According to r2SCAN, Ba3SrGa2Sb2O12 (Pn-3m) has an average volume per atom of 12.9 Å³ per atom.

According to r2SCAN+rVV10, MnSrSi (P4/nmm, #129) (elements: metals) has a ΔE for the lowest-energy site swap of two unlike atoms of 3.24 eV.